Compound, Space group, System, Functional, Remark, Result
bare NiAl(110) surface, -, "surface Ni atom (bonded to 6 Al and 4 Ni, and to W of the adsorbate; 0.2 Å below the adsorbate-free surface's top heavy atom) beside intact adsorbed WOCl4, areal coverage of 1.08 per square nanometer", r2SCAN on r2SCAN+rVV10 geometries, "partly dissociated, with a bond stretched by over 18%", "initial-state Bader charge of Ni (no core hole) -1.93 e; Bader charge on core-ionised Ni, counting the hole's positive charge -1.21 e"
molybdenum phosphide (MoP), P-6m2, "vacancy-mediated migration of Ni, replacing molybdenum, with a molybdenum-site vacancy as its partner", r2SCAN, -, "net atomic charge of Ni from Bader analysis, lowest-energy state 0.27 e; m_Ni, lowest-energy state 0 Bohr magnetons; ΔV_rel (ground state) -4.3 Å^3; nearest nickel-phosphorus separation in the lowest-energy state 2.25 Å; nearest nickel-molybdenum separation in the lowest-energy state 2.92 Å"
an extra Ni atom in amorphous Al2SiO5, -, "charge 0, mean over cells' lowest sites", r2SCAN, a learned potential made the glass, Bader charge on the Ni atom 0.03 e; total magnetisation 0.0 Bohr magnetons
vanadium nitride (VN), P-6m2, substitutional Ni impurity at the N site (Ni_N), r2SCAN, -, Bader charge on Ni -0.54 e; μ(Ni) 0 Bohr magnetons; defect relaxation volume 9.2 Å^3; minimum Ni-V distance 2.19 Å; minimum Ni-N distance 2.63 Å